Simulation summary

- AlN(0001) with 3/4 ML of F (1 ML = one per top-layer Al atom), surface Al atom (bonded to F and 3 N; 1.7 Å below the adsorbate-free surface's top heavy atom; one of 2 alike) beside reacted InMe3 (split into C2H6In (on Al and F) and CH3 (on Al)), surface coverage 1.00 nm⁻²: r2SCAN+rVV10 (remark: the slab has an unscreened polarization field; other products may be lower) bonded Al–F distance 1.65 Å, minimum bond distance r_min(Al–N) 1.90 Å, maximum bond distance r_max(Al–N) 1.91 Å